When Ta3AlSi2C5 (Cm, no. 8) is calculated with revTPSS (remark: doubtful: it includes the strain energy of another functional's geometry), the formation energy per atom is -0.04 eV atom⁻¹.